DFT results

Ca2GaSi [Amm2], (110) surface, 8.9 Å film by HSE06 -> density of states within about 0.2 eV of the Fermi level 0.356 states/eV per atom
trigonal Ir$_3$Si$_2$ [P$\bar{3}$m1, trigonal] by HSE12 -> density of states within about 0.2 eV of the Fermi level 0.160 states/eV per atom
rhombohedral PdSnSe$_2$ [R$\bar{3}$m, rhombohedral] by rVV10 -> density of states within about 0.2 eV of the Fermi level 0.603 states/eV per atom, mean Fermi velocity 6.893 10⁵ m/s
TiRu2Ni3Al4 [P4mm], (110) surface, 8.4 Å film by HSE12s (remark: doubtful) -> density of states within about 0.2 eV of the Fermi level 0.311 states/eV per atom
rhombohedral Co$_2$AgAl$_4$(11$\bar{2}$0) surface [R$\bar{3}$m, rhombohedral], 7.0 Å thick film by r2SCAN -> density of states within about 0.2 eV of the Fermi level 0.490 states/eV per atom, spin polarisation near the Fermi level -22.48 %, largest spin moment on one atom 1.527 μB
monoclinic IrCo$_5$ [Cm, monoclinic] by vdW-DF-cx -> density of states within about 0.2 eV of the Fermi level 1.163 states/eV per atom, spin polarisation near the Fermi level -12.59 %, largest spin moment on one atom 1.628 μB
tetragonal La$_4$HfAs$_5$(100) surface [I4, tetragonal], 14.1 Å thick film by HSE06 -> density of states within about 0.2 eV of the Fermi level 0.190 states/eV per atom
tetragonal Zr$_2$CrZn(110) surface [P4/mmm, tetragonal], 11.5 Å thick film by HSE06 -> density of states within about 0.2 eV of the Fermi level 0.509 states/eV per atom, spin polarisation near the Fermi level -30.00 %, largest spin moment on one atom 3.686 μB
Ca3Mg2Al7, (100) film, about 14 Å thick (on the ordered crystal's own axes), with Ga for the outermost Al by PBEsol (remark: doubtful: a label or description may not fit the structure that was computed) -> density of states within about 0.2 eV of the Fermi level 0.457 states/eV per atom
tetragonal FePtCu$_2$ [P4mm, tetragonal] by HSE06 -> density of states within about 0.2 eV of the Fermi level 0.325 states/eV per atom, spin polarisation near the Fermi level -31.99 %, largest spin moment on one atom 3.358 μB
tetragonal Sc$_2$CoAl$_4$Ge$_2$(100) surface [I4/mmm, tetragonal], 4.0 Å thick film by HISS -> density of states within about 0.2 eV of the Fermi level 0.558 states/eV per atom
tetragonal Y$_5$Pd$_4$In [P4/mmm, tetragonal] by PBEsol -> density of states within about 0.2 eV of the Fermi level 0.623 states/eV per atom, shear modulus (Hill average) 34.29 GPa, Young's modulus (Hill average) 91.31 GPa, elastic constant C11 142.3 GPa, elastic constant C12 62.34 GPa, elastic constant C13 72.18 GPa
tetragonal LaRhPdP$_2$(100) surface [P4/nmm, tetragonal], 4.2 Å thick film by r2SCAN+SOC -> density of states within about 0.2 eV of the Fermi level 0.800 states/eV per atom
cubic Cr$_4$SnS$_8$(001) surface [F$\bar{4}$3m, cubic], 15.0 Å thick film by r2SCAN -> density of states within about 0.2 eV of the Fermi level 0.183 states/eV per atom, spin polarisation near the Fermi level 89.95 %, largest spin moment on one atom 2.889 μB
orthorhombic PdAu(100) surface [Pmma, orthorhombic], 9.3 Å thick film by PBEsol -> density of states within about 0.2 eV of the Fermi level 0.870 states/eV per atom
monoclinic La$_6$SbTe$_3$S$_2$(010) surface [C2/m, monoclinic], 19.6 Å thick film by r2SCAN+SOC -> density of states within about 0.2 eV of the Fermi level 0.567 states/eV per atom
tetragonal FeRhNi$_2$(100) surface [I4/mmm, tetragonal], 3.6 Å thick film by PBEsol -> density of states within about 0.2 eV of the Fermi level 1.322 states/eV per atom, spin polarisation near the Fermi level -45.64 %, largest spin moment on one atom 3.102 μB
tetragonal CaPtGeSi$_2$(100) surface [I4mm, tetragonal], 10.7 Å thick film by LDA -> density of states within about 0.2 eV of the Fermi level 0.355 states/eV per atom
tetragonal Zr$_5$Ti$_4$Ir$_4$(110) surface [I4/m, tetragonal], 14.9 Å thick film by PBEsol -> density of states within about 0.2 eV of the Fermi level 1.111 states/eV per atom
monoclinic CaIrB(110) surface [C2/m, monoclinic], 10.9 Å thick film by TASK -> density of states within about 0.2 eV of the Fermi level 0.251 states/eV per atom
tetragonal TiIn$_3$(100) surface [I4/mmm, tetragonal], 4.2 Å thick film by r2SCAN+SOC (remark: doubtful) -> density of states within about 0.2 eV of the Fermi level 0.898 states/eV per atom
HfTiAg2 [P4mm] by r2SCAN -> density of states within about 0.2 eV of the Fermi level 0.556 states/eV per atom, mean Fermi velocity 4.073 10⁵ m/s
ScNiP [Pnma], (100) surface, 9.4 Å film by r2SCAN -> density of states within about 0.2 eV of the Fermi level 0.539 states/eV per atom
LaPtPdIn [P63mc], (10-10) surface, 8.0 Å film by r2SCAN -> density of states within about 0.2 eV of the Fermi level 0.536 states/eV per atom